Calculated properties

r2SCAN run on (100) surface of silicon, initially bare with p(2×2) buckled dimers, after addition of 10.2 chlorine atoms per square nanometer, one impact of a neutral 15 eV Ar atom, at normal incidence, aiming point 0.1 Å from the highest-lying atom (Cl), impact line 0.10 Å from Cl 1.0 Å higher than the top and 1.68 Å from Si at the top, slab temperature 0 K (remark: not checked against measurements; one trajectory, not a mean) finished: net energy change of the relaxed slab plus any departed species at rest, relative to the pristine slab and the free projectile = 3.71 eV
RPBE on r²SCAN geometries run on β-Si3N4(0001) with 6.0 NH2 and 6.0 NH per nm², after adding 5.3 HCl per nm², one impact of a neutral 50 eV Ar atom, polar angle 0°, aim 0.1 Å from highest Si, trajectory clearing an H at 4.1 Å above the top by 1.22 Å and an H at 3.1 Å above the top by 0.33 Å, T_slab = 0 K (remark: not checked against measurements; a longer run might end differently; one trajectory, not a mean) finished: permanent energy change from the Ar impact (relaxed slab with the Ar and any ejected species at rest, vs. untouched slab and free projectile) = 0.41 eV
r2SCAN run on Cl-covered Cu(111) (9.1 Cl nm⁻², added to the bare surface), one impact of a neutral 35 eV Ar atom, perpendicular impact 0.1 Å from the middle of the biggest gap between the top atoms, trajectory 0.09 Å from Cu 0.5 Å under the top and 1.39 Å from Cu 2.5 Å under the top, substrate T = 0 K (remark: not checked against measurements; the adsorbed layer starts crowded, so much of this may come from its strain's release; collision chains can meet their periodic images in this cell; one trajectory, not a mean) finished: net energy change of the relaxed slab plus any departed species at rest, relative to the pristine slab and the free projectile = 1.79 eV
r²SCAN+rVV10 on r²SCAN geometries run on rearranged amorphous Al2O3 with F, one impact of a neutral 35 eV Ar atom, normal-incidence trajectory, lateral offset 1.32 Å from F (0.7 Å above top) and 1.45 Å from Al (0.5 Å below top), T = 0 K (remark: not checked against measurements; one trajectory, not a mean; a learned potential made the glass) finished: net energy change of the relaxed slab plus any departed species at rest, relative to the pristine slab and the free projectile = 0.63 eV
r²SCAN+rVV10 on r²SCAN geometries run on silanol-bearing α-cristobalite SiO2(101) (4.9 single SiOH/nm²), one impact of a neutral 25 eV Ar atom, normal-incidence trajectory, lateral offset 0.60 Å from H (0.1 Å above top) and 1.31 Å from O (0.3 Å below top), T = 0 K (remark: not checked against measurements; one trajectory, not a mean) finished: permanent energy change from the Ar impact (relaxed slab with the Ar and any ejected species at rest, vs. untouched slab and free projectile) = 2.02 eV